Computed values

compound & symmetry & case & expt. & functional & remark & result \\
\hline
rutile-type MoO$_{2}$(110) surface & - & 6.9 Å thick film & MoO2 (P21/c): work function 5.9 eV (photoemission spectroscopy) & hybrid DFT (HSE06) & - & work function 5.99 eV \\
magnesium iridium germanide (MgIrGe) & P4/nmm & (100) surface, 12.2 Å thick film & - & DFT (PBEsol) & - & density of states within about 0.2 eV of the Fermi level 0.567 states/eV per atom \\
V-Co compound VCo$_{3}$ & Pm$\bar{3}$m & substitutional rhenium impurity at the vanadium site, 1 out of 8 & - & DFT (PBEsol) & - & substitution energy 0.72 eV \\
Ir-Pt compound Ir$_{7}$Pt & Fm$\bar{3}$m & neutral iridium-on-platinum antisite defect, 32-atom host supercell, Ir-rich regime & - & hybrid DFT (HSE06) & doubtful: it includes the strain energy of another functional's geometry & formation energy -0.23 eV \\